Calculated properties

| compound | symmetry | functional | surface energy [J m⁻²] |
|---|---|---|---|
| TaCo₂B₂(3 1 1) | C2/m, #12 | DFT (r2SCAN) | 2.88 |